Calculated properties

At the r2SCAN level, Co3Ni4Pt (space group P-6m2) shows a D_calc of 11.10 g cm⁻³, an energy above the lowest-energy combination of other phases of 52 meV/atom, a cohesive energy Ec of 4.82 eV atom⁻¹ and an electronic DOS g(EF) of 0.90 per eV per atom. According to r²SCAN+rVV10, SbSe2 (space group C2/m) has a D_calc of 5.57 g cm⁻³ and a cohesive energy Ec of 2.94 eV atom⁻¹. According to r2SCAN, WSi2B2 (space group #41) has a D_calc of 7.79 g cm⁻³, an energy above the lowest-energy combination of other phases of 350 meV/atom and a cohesive energy Ec of 5.82 eV atom⁻¹. At the r²SCAN+rVV10 level, YBi2SbTe6 (space group #166) shows a D_calc of 6.73 g cm⁻³, an energy above the lowest-energy combination of other phases of 19 meV/atom and a cohesive energy Ec of 3.30 eV atom⁻¹. At the r²SCAN+rVV10 level, ZnGa2As2 (space group #143) shows a D_calc of 5.59 g cm⁻³, an energy above the lowest-energy combination of other phases of 55 meV/atom, a cohesive energy Ec of 3.07 eV atom⁻¹ and an electronic DOS g(EF) of 0.11 per eV per atom. At the r2SCAN level, Nb3CoC3 (space group P4/mmm) shows a D_calc of 7.76 g cm⁻³, a cohesive energy Ec of 7.23 eV atom⁻¹ and an electronic DOS g(EF) of 0.288 per eV per atom. According to r²SCAN+rVV10, MnTiTe2 (space group #12) has a D_calc of 6.27 g cm⁻³, an energy above the lowest-energy combination of other phases of 29 meV/atom, a cohesive energy Ec of 4.02 eV atom⁻¹ and an electronic DOS g(EF) of 0.31 per eV per atom. At the r2SCAN level, Ba3O2(O2) (space group #139) shows a D_calc of 5.73 g cm⁻³, an energy above the lowest-energy combination of other phases of 33 meV/atom and a cohesive energy Ec of 4.94 eV atom⁻¹. At the r²SCAN+U level, ZnMn6O7 (space group #146) shows a D_calc of 4.61 g cm⁻³ and an energy above the lowest-energy combination of other phases of 11 meV/atom. At the r²SCAN+U level, MgSc2SiO6 (space group #2) (without spin polarization) shows a D_calc of 3.51 g cm⁻³. According to r2SCAN, AlMo3O6 (space group #1) has a D_calc of 5.97 g cm⁻³, an energy above the lowest-energy combination of other phases of 128 meV/atom and a cohesive energy Ec of 5.88 eV atom⁻¹. At the r²SCAN+D4 level, 1T-cobalt ditelluride shows a D_calc of 7.70 g cm⁻³, an energy above the lowest-energy combination of other phases of 21 meV/atom and an electronic DOS g(EF) of 0.45 per eV per atom. In experiments on CoTe2 (marcasite, Pnnm), the density is 8 g/cm³ (from X-ray cell).